| formula | space group | case | theory | remark | result |
|---|---|---|---|---|---|
| gas-phase dissociative ionization e⁻ + GeH2(iPr) → GeH(iPr)⁺ + H + 2 e⁻ | - | - | r²SCAN-D4//ωB97X-D3(BJ) | not checked against measurements | thermochemical onset at 0 K 10.33 eV |
| Cu(111) (clean surface) | - | N atom (in C2H6N; bonded to 2 C, and to 2 Cu of the surface) of the adsorbed product of the step Ti(NMe2)4 → Ti(NMe2)3* + NMe2*, coverage 1.14 per nm² | r²SCAN on r²SCAN+rVV10 geometries | the product may have lower forms | Bader effective charge of nitrogen in the ground state -1.13 e; net Bader charge of the core-ionized nitrogen atom, core-hole charge included -1.15 e; number of electrons gained by the adsorbate on core-hole formation from Bader analysis, which overestimates the charge transfer 0.64 |
| a-TiO2 | - | one He atom, at one cell's bottleneck, in a ring of 5 Ti and 5 O atoms, centred 1.73 Å from the nearest atom of the undisturbed glass, closest contact He to O 2.04 Å | transition-state theory on r²SCAN+rVV10 | not checked against measurements; a learned potential made the glass; uncertain by an order of magnitude or more; a real film may be far more permeable | log₁₀ gas permeability in mol·m/(m²·s·Pa), that cell, dilute limit, 25 °C -35.1; log₁₀ gas permeability in mol·m/(m²·s·Pa), that cell, dilute limit, 200 °C -27.0; log₁₀ gas permeability in mol·m/(m²·s·Pa), that cell, dilute limit, 400 °C -22.9 |
| tetragonal ZrO2 (P42/nmc) whose cation sites are 12.5% La and 6.25% Ge and whose O sites are 3.12% vacant for charge compensation | - | stress-free, one quasi-random Zr26La4Ge2O62 cell | r2SCAN meta-GGA | the same calculation in r2SCAN+rVV10 missed its lab check; the polar phase is strongly distorted; a more distorted form of the stress-free polar phase is lower; the tetragonal cell is distorted, and is tetragonal only on average | energy referenced to the polar Pca21 structure -52.6 meV per formula unit |
| rhombohedral MoS2 | - | arsenic dopant on a molybdenum site (As_{Mo}), with the pure elements as reservoirs | HSE06 hybrid DFT | a hybrid suits this metal reservoir poorly; not checked against measurements | defect formation energy at mid-gap 5.48 eV; defect charge state q (EF at midgap) -1 e; defect formation energy of the 0 charge state for EF at the valence band edge 6.01 eV; defect formation energy of the -1 charge state for EF at the valence band edge 6.15 eV; defect formation energy of the -2 charge state for EF at the valence band edge 7.46 eV |
| amorphous In-Ga-Zn-O (In:Ga:Zn = 10:1:1) | - | In atom (neighbours O at 2.01, 2.09, 2.09, 2.41 and 2.41 Å; nearest metal In at 3.14 Å; 2.48 Å from the defect) at an O vacancy (charge +2; the missing O was bonded to 2 In, 1 Ga and 1 Zn; nearest metals Zn at 1.9 Å, In at 2.3 Å, In at 2.5 Å, Ga at 2.5 Å and Ga at 3.6 Å) | HSE06 ΔSCF on r²SCAN geometries | not checked against measurements; a learned potential made the glass; without the cell's charged background, about 0.2 eV higher per unit of positive charge | ΔBE(In 3d) relative to the In mean in the defect-free film 0.58 eV |
| hexagonal GaN | - | interstitial fluorine atom (F_{i}), charge 0, spin 1/2, about Cs symmetry, nucleus: N with 3 Ga at 1.88 to 1.95 Å and 1 F at 2.14 Å, with the most spin | PBEsol on HSE06 geometries | this charge is never the stable one | isotropic ¹⁴N hfcc 24.1 MHz; ¹⁴N dipolar HFCC A_dip (A∥ = A_iso + 2A_dip) 34.1 MHz; ¹⁴N quadrupole coupling constant e²qQ/h 3.26 MHz; local spin population from Voronoi analysis 0.704 electrons |
| CsCl-type NiAl(110)–F–CsCl-type NiAl(110) junction with 12.1 F atoms per nm² | - | listed from the bottom up, close-packed rows parallel | PBEsol + Landauer transport | the same calculation in r2SCAN missed its lab check on sharp joins of pure metals; an idealized interface; a lower structure may exist | area-specific resistance 2.90 fΩ m²; 1 − T̄ (T̄ = mean electron transmission probability) 75.0 %; Landauer–Büttiker conductance per unit area 0.2581 ×10¹⁵ S/m² |
| 5-atom Sn cluster on clean Si(100), p(2×2) asymmetric-dimer reconstruction | - | lowest heaped or upright form | r²SCAN+rVV10 | - | minimum intra-cluster Sn-Sn bond length 2.86 angstrom; shortest distance to a surface Si atom 2.64 angstrom; net Bader charge of the cluster 0.68 e; Hirshfeld-partitioned net spin moment on the supported cluster 0.0 μB; E_adh (vs. isolated cluster at its as-adsorbed geometry, positive if bound) 7.27 eV |
| loss of one H atom from adsorbed CH2CH to the surface, forming CH2C* and H*, on Si-terminated NbSi2(10-12) | - | - | rev-vdW-DF2 | the barrier may be far too high, as the path may not begin at the reactant's lowest pose | C-H separation at the saddle point for the dissociating bond 1.54 angstrom; absolute value of the transition-state imaginary frequency, frozen slab 1037 cm^-1; net Bader charge of the adsorbate at the transition state -1.46 e; ΔE_ZPE‡ for the forward reaction -0.14 eV |
| isolated neutral Mg–Cl atom pair | - | lowest electronic state found, relative to the separate atoms | scalar-relativistic ωB97M-V | not checked against measurements | pair potential V(r) at r = 1.5 Å 5.561 eV; pair potential V(r) at r = 1.6 Å 2.208 eV; pair potential V(r) at r = 1.8 Å -1.446 eV; pair potential V(r) at r = 2 Å -2.834 eV |
| 4H-SiC | P6_3mc | tellurium dopant on a carbon site (Te_{C}), 4H polytype, quasi-cubic (k) C site, charge +2 | DFT (PBEsol) | from a small supercell, whose images affect the defect strongly | Te–Si interatomic distance (3 closest Si neighbours) 2.34 angstrom; Te–Si bond-stretching force constant (3 nearest Si neighbours) 15.2 eV/Å²; separation between tellurium and its 4th closest neighboring silicon atom 2.37 angstrom; Te–Si stretching force constant for the 4th nearest Si atom 12.1 eV/Å² |
| adlayer of TiCp on N/Ti-terminated TiN(100) | - | 1.34 nm² cell | rev-vdW-DF2 | - | q_Bader per adsorbate (average, 5.2 nm⁻²) 0.19 e |
| CoSi2 | Fm-3m | fluorite-type structure, in tension along [100], other stresses relaxed | DFT (PBEsol) | past the first instability in r2SCAN | true axial stress σt under 45% tensile strain 39.8 GPa; true axial stress σt under 47.5% tensile strain 40.4 GPa; true axial stress σt under 50% tensile strain 40.8 GPa; true axial stress σt under 52.5% tensile strain 41.1 GPa; true axial stress σt under 55% tensile strain 41.2 GPa; true axial stress σt under 57.5% tensile strain 41.2 GPa |
| reaction Al(CH3CH(CH2)CH3)(acac)* → Al(acac)* + CH3CH(CH2)CH3* on Al-terminated θ-CuAl2(001) | - | acac: acetylacetonate | optB88-vdW//rev-vdW-DF2 | the same calculation in rev-vdW-DF2 missed its lab check | activation energy (Ea) relative to the adsorbed reactant state 1.54 eV |
| InGaZnO4 | P2/m | vacancy of Zn, with its cations ordered, net spin 1 μB at charge +1 and 0 μB at charge 0 | HISS | one charge is never the lowest (negative U); this method missed its lab check | ε(0/+) − Ev 1.83 eV; Ec − ε(0/+) 2.22 eV |